Simulation summary

orthorhombic perovskite praseodymium gallate was studied in r²SCAN, where its average phonon frequency of the Pr atoms equals 138 cm⁻¹, its average phonon frequency of the Ga atoms equals 242 cm⁻¹ and its average phonon frequency of the O atoms equals 415 cm⁻¹.
Sr3Se2S (P-3m1) was studied in r2SCAN+rVV10, where its average phonon frequency of the Sr atoms equals 119 cm⁻¹, its average phonon frequency of the Se atoms equals 126 cm⁻¹ and its average phonon frequency of the S atoms equals 195 cm⁻¹.
Cr2N (P-31m) was studied in r²SCAN, where its average phonon frequency of the Cr atoms equals 250 cm⁻¹ and its average phonon frequency of the N atoms equals 522 cm⁻¹.
sodium yttrium orthosilicate (NaYSiO₄) (Pnma) was studied in r²SCAN, where its average phonon frequency of the Na atoms equals 207 cm⁻¹, its average phonon frequency of the Y atoms equals 195 cm⁻¹, its average phonon frequency of the Si atoms equals 584 cm⁻¹ and its average phonon frequency of the O atoms equals 471 cm⁻¹.
Within r²SCAN, magnesium sulfide (MgS) (R3m) is found to have an average phonon frequency of the Mg atoms of 260 cm⁻¹ and an average phonon frequency of the S atoms of 238 cm⁻¹.
Within r2SCAN+U, Co2Pd2O7 (Fd-3m) is found to have a ⟨ωph⟩ of 375 cm⁻¹, a ΘD from the first moment of the phonon DOS of 720 K, a largest phonon band gap of 105 cm⁻¹, a vibrational zero-point energy of 69.8 meV per atom and a specific heat capacity at constant volume cV (T = 298 K) of 0.465 kJ/(kg K).
Within r²SCAN, Ag₂MgSiSe₃S (Cm) is found to have an average phonon frequency of the Ag atoms of 71 cm⁻¹, an average phonon frequency of the Mg atoms of 228 cm⁻¹, an average phonon frequency of the Si atoms of 359 cm⁻¹, an average phonon frequency of the Se atoms of 147 cm⁻¹ and an average phonon frequency of the S atoms of 255 cm⁻¹.
Within r²SCAN, 2H-silicon carbide (P6₃mc) is found to have an average phonon frequency of the Si atoms of 469 cm⁻¹ and an average phonon frequency of the C atoms of 735 cm⁻¹.
Within r2SCAN+rVV10, CdAlSbTe (R3m) is found to have an average phonon frequency of the Cd atoms of 98 cm⁻¹, an average phonon frequency of the Al atoms of 269 cm⁻¹, an average phonon frequency of the Sb atoms of 119 cm⁻¹ and an average phonon frequency of the Te atoms of 111 cm⁻¹.
Ba2CuPO (P21/m) was studied in r²SCAN, where its average phonon frequency of the Ba atoms equals 90 cm⁻¹, its average phonon frequency of the Cu atoms equals 139 cm⁻¹, its average phonon frequency of the P atoms equals 218 cm⁻¹ and its average phonon frequency of the O atoms equals 255 cm⁻¹.
Within r²SCAN, AlTaO4 (I41md) is found to have an average phonon frequency of the Al atoms of 383 cm⁻¹, an average phonon frequency of the Ta atoms of 176 cm⁻¹ and an average phonon frequency of the O atoms of 491 cm⁻¹.
Within r²SCAN, Rb₂Pt(IO₃)₆ (R3̄) is found to have an average phonon frequency of the Rb atoms of 85 cm⁻¹, an average phonon frequency of the Pt atoms of 194 cm⁻¹, an average phonon frequency of the I atoms of 189 cm⁻¹ and an average phonon frequency of the O atoms of 413 cm⁻¹.
Within r²SCAN, ordered Ba₀.₅Ca₀.₅ScF₅ (I4/mmm) is found to have an average phonon frequency of the Ba atoms of 88 cm⁻¹, an average phonon frequency of the Ca atoms of 246 cm⁻¹, an average phonon frequency of the Sc atoms of 295 cm⁻¹ and an average phonon frequency of the F atoms of 292 cm⁻¹.
Within r2SCAN+rVV10, SrCd₂As₂ (P3̄m1) is found to have an average phonon frequency of the Sr atoms of 110 cm⁻¹, an average phonon frequency of the Cd atoms of 96 cm⁻¹ and an average phonon frequency of the As atoms of 149 cm⁻¹.
FeRh₂Se₄ (C2/m) was studied in r²SCAN, where its ⟨ωph⟩ equals 161 cm⁻¹, its ΘD from the first moment of the phonon DOS equals 308 K, its largest phonon band gap equals 0 cm⁻¹, its vibrational zero-point energy equals 29.9 meV per atom and its specific heat capacity at constant volume cV (T = 298 K) equals 0.286 kJ/(kg K).
Within r2SCAN+rVV10, nevskite (bismuth monoselenide) is found to have a ⟨ωph⟩ of 95 cm⁻¹, a ΘD from the first moment of the phonon DOS of 183 K, a largest phonon band gap of 0 cm⁻¹, a vibrational zero-point energy of 17.7 meV per atom and a specific heat capacity at constant volume cV (T = 298 K) of 0.170 kJ/(kg K).
Within r²SCAN, tetragonal europium orthovanadate (I4₁/amd) is found to have an average phonon frequency of the Eu atoms of 131 cm⁻¹, an average phonon frequency of the V atoms of 425 cm⁻¹ and an average phonon frequency of the O atoms of 418 cm⁻¹.
AgMg₂GaS₄ (I4̄2m) was studied in r²SCAN, where its average phonon frequency of the Ag atoms equals 69 cm⁻¹, its average phonon frequency of the Mg atoms equals 257 cm⁻¹, its average phonon frequency of the Ga atoms equals 183 cm⁻¹ and its average phonon frequency of the S atoms equals 253 cm⁻¹.
Within r²SCAN, Ba₃SrRhO₆ (R3̄c) is found to have an average phonon frequency of the Ba atoms of 103 cm⁻¹, an average phonon frequency of the Sr atoms of 159 cm⁻¹, an average phonon frequency of the Rh atoms of 237 cm⁻¹ and an average phonon frequency of the O atoms of 341 cm⁻¹.
Bi₂TeS₂ (R3m) was studied in r2SCAN+rVV10, where its average phonon frequency of the Bi atoms equals 74 cm⁻¹, its average phonon frequency of the Te atoms equals 103 cm⁻¹ and its average phonon frequency of the S atoms equals 176 cm⁻¹.
Within r²SCAN, Sr₂TmSbO₆ (P2₁/c) is found to have an average phonon frequency of the Sr atoms of 130 cm⁻¹, an average phonon frequency of the Tm atoms of 154 cm⁻¹, an average phonon frequency of the Sb atoms of 252 cm⁻¹ and an average phonon frequency of the O atoms of 408 cm⁻¹.
MoTeO₆ (R3̄) was studied in r²SCAN, where its average phonon frequency of the Mo atoms equals 272 cm⁻¹, its average phonon frequency of the Te atoms equals 248 cm⁻¹ and its average phonon frequency of the O atoms equals 449 cm⁻¹.
CdBeSe₂ (Pna2₁) was studied in r²SCAN, where its average phonon frequency of the Cd atoms equals 102 cm⁻¹, its average phonon frequency of the Be atoms equals 441 cm⁻¹ and its average phonon frequency of the Se atoms equals 157 cm⁻¹.
C8H24O12Si8 (R-3) was studied in r2SCAN+rVV10, where its average phonon frequency of the H atoms equals 1553 cm⁻¹, its average phonon frequency of the Si atoms equals 565 cm⁻¹, its average phonon frequency of the C atoms equals 676 cm⁻¹ and its average phonon frequency of the O atoms equals 512 cm⁻¹.
Within r2SCAN+rVV10, Ag₂MnGeTe₄ (I4̄2m) is found to have a ⟨ωph⟩ of 114 cm⁻¹, a ΘD from the first moment of the phonon DOS of 218 K, a largest phonon band gap of 23 cm⁻¹, a vibrational zero-point energy of 21.1 meV per atom and a specific heat capacity at constant volume cV (T = 298 K) of 0.226 kJ/(kg K).
Within r²SCAN, AgZnF₃ (R3̄) is found to have an average phonon frequency of the Ag atoms of 78 cm⁻¹, an average phonon frequency of the Zn atoms of 188 cm⁻¹ and an average phonon frequency of the F atoms of 260 cm⁻¹.
Hf3Pd4Bi2Sb2 (I-42m) was studied in r²SCAN, where its average phonon frequency of the Hf atoms equals 119 cm⁻¹, its average phonon frequency of the Pd atoms equals 148 cm⁻¹, its average phonon frequency of the Bi atoms equals 99 cm⁻¹ and its average phonon frequency of the Sb atoms equals 139 cm⁻¹.
Sr2BiFeO6 (P21/c) was studied in r2SCAN+U, where its average phonon frequency of the Sr atoms equals 131 cm⁻¹, its average phonon frequency of the Bi atoms equals 165 cm⁻¹, its average phonon frequency of the Fe atoms equals 239 cm⁻¹ and its average phonon frequency of the O atoms equals 362 cm⁻¹.
Within r²SCAN, AgPtO2 (P2/m) is found to have an average phonon frequency of the Ag atoms of 94 cm⁻¹, an average phonon frequency of the Pt atoms of 176 cm⁻¹ and an average phonon frequency of the O atoms of 501 cm⁻¹.
titanium triselenide (TiSe₃) (P2₁/m) was studied in r2SCAN+rVV10, where its average phonon frequency of the Ti atoms equals 234 cm⁻¹ and its average phonon frequency of the Se atoms equals 144 cm⁻¹.
LiBaB₃S₆ (Cc) was studied in r²SCAN, where its average phonon frequency of the Li atoms equals 282 cm⁻¹, its average phonon frequency of the Ba atoms equals 77 cm⁻¹, its average phonon frequency of the B atoms equals 650 cm⁻¹ and its average phonon frequency of the S atoms equals 255 cm⁻¹.
Within r2SCAN+rVV10, Sr₂ZnAsP (Cmc2₁) is found to have an average phonon frequency of the Sr atoms of 121 cm⁻¹, an average phonon frequency of the Zn atoms of 124 cm⁻¹, an average phonon frequency of the As atoms of 142 cm⁻¹ and an average phonon frequency of the P atoms of 236 cm⁻¹.